With r2SCAN+rVV10, we obtain for rhombohedral ThRaAs2 [R-3m] a mean atomic volume of 33 A^3/atom. With r2SCAN+rVV10, we obtain for monoclinic MnSiS4 [C2/m] a mean atomic volume of 18 A^3/atom.